We ran LAK on In2MnHf2S6 (C2/m, No. 12) and found that its magnetic moment is 0.5 μB/atom.

We ran PBEsol on Fe2Rh8Zn2Sn3Pb (I4/mmm) and found that its magnetic moment is 0.5 μB/atom.

We ran PBEsol on a (10-10)-oriented surface of WTi2O6 (P-31m, No. 162) (12.9-Å-thick slab) (remark: doubtful: the cell isn't fully relaxed) and found that its magnetic moment is 0.1 μB/atom.

When GdAlO3 perovskite (Pnma, No. 62) is calculated with HSE12s, the magnetic moment is 1.4 μB/atom.

When Ru4FeIr4 (I4/mmm, No. 139) is calculated with r²SCAN, the magnetic moment is 0.2 μB/atom.

We ran PBEsol on a (100)-oriented surface of MnAu6Ag2 (C2/m, No. 12) (8.6-Å-thick slab) and found that its magnetic moment is 0.5 μB/atom.

When a (11-20)-oriented surface of CsTbS2 (R-3m, No. 166) (6.1-Å-thick slab) is calculated with PBEsol, the magnetic moment is 1.5 μB/atom.

When the (100) surface of HoVO4 (I41/amd) (7.1 Å film) is calculated with PBEsol+U+SOC, the magnetic moment is 0.6 μB/atom.

When TbHO2 (P21/m) is calculated with GAM, the magnetic moment is 1.5 μB/atom.

When the (001) surface of Cs4RuO4 (I4/m) (8.8 Å film) is calculated with HSE06 (remark: not the ground state), the magnetic moment is 0.2 μB/atom.

When a (010) slab of Pd6AuZn2 (thickness ≈ 11 Å, indexed as {001} in the underlying tetragonal cell, Ni substituted for the outermost Pd) is calculated with r²SCAN, the magnetic moment is 0.3 μB/atom.

When a (010)-oriented surface of BaMnF4 (Cmc21, No. 36) (15.1-Å-thick slab) is calculated with r²SCAN (remark: not the ground state), the magnetic moment is 0.8 μB/atom.

When Cr3Al4 (I4/mmm) is calculated with AM05, the magnetic moment is 0.3 μB/atom.

When a (001)-oriented surface of V2Pd5 (C2/c, No. 15) (7.0-Å-thick slab) is calculated with PBEsol, the magnetic moment is 0.1 μB/atom.

When the (001) surface of CrAsTe (P213) (9.4 Å film) is calculated with HISS, the magnetic moment is 1.0 μB/atom.

When a (110)-oriented surface of zircon-type NdCrO4 (5.1-Å-thick slab) is calculated with SOGGA, the magnetic moment is 0.7 μB/atom.